formula & space group & functional & remark & result \\
\hline
KRbLaYTeS3 & Pm & DFT-PBEsol & - & mean electronic relative permittivity 5.414; long-wavelength refractive index (mean over directions) 2.327 \\
SbScF6 & R-3, rhombohedral & DFT-r2SCAN & - & mean electron effective mass 1.08 electron masses \\
RbAg2YCl6 & R-3, rhombohedral & DFT-r2SCAN & - & lowest optical phonon at the zone centre (negative if imaginary) 33.59 cm⁻¹; mean electronic relative permittivity 2.686; long-wavelength refractive index (mean over directions) 1.639; birefringence (extraordinary less ordinary index) -0.161 \\
FePt2Ni & C2/m, monoclinic & DFT-PBEsol & - & net magnetic moment 1.12 μB per atom \\
Sr2TeF2 & I4/mmm, tetragonal & DFT-PBEsol & - & volume 22.2 Å³ per atom \\
Au2InSi3 & P-4m2, tetragonal & DFT-HSE06 & - & density of states within about 0.2 eV of the Fermi level 0.320 states/eV per atom \\
MgHf2In & Fm-3m, cubic & r²SCAN-L & - & volume 21.0 Å³ per atom \\
Sr3NF3 & P21/m, monoclinic & DFT-PBEsol & doubtful & hole mass (harmonic mean over directions) 4.452 m_e \\
RbTaSBr4 & C2, monoclinic & r²SCAN+D3(BJ) & without LO-TO splitting & highest zone-center phonon frequency 488 cm⁻¹ \\
SrPbZn2O2S2 & P3m1, trigonal & rVV10 & - & calculated band gap 2.08 eV \\
PbHgSSe & P3m1, trigonal & DFT (LDA) & - & calculated smallest direct gap 0.855 eV \\
MgYSn2 & I4/mmm, tetragonal & HISS & - & calculated band gap 0.00 eV \\